{"compound": "cubic Mo", "space_group": "Im-3m", "system": "vacancy-mediated migration of osmium, replacing molybdenum, with a molybdenum-site vacancy as its partner", "method": "DFT (r2SCAN)", "osmium Bader net charge in the minimum-energy state [e]": -1.16, "μ(Os) in the lowest-energy state [μ_B]": 0, "relaxation volume in the lowest-energy state [Å³]": -7.8, "d_min(Os-Mo) in the lowest-energy configuration [Å]": 2.68}
{"compound": "hexagonal NNb", "space_group": "P-6m2", "system": "vacancy-mediated migration of osmium, replacing nitrogen, with a nitrogen-site vacancy as its partner", "method": "DFT (r2SCAN)", "Bader charge on Os at the saddle point [e]": -1.38, "transition-state osmium magnetic moment [μ_B]": 0.04, "saddle-point relaxation volume [Å³]": 19.0, "minimum Os-N distance at the transition state [Å]": 2.29, "minimum Os-Nb distance at the transition state [Å]": 2.31}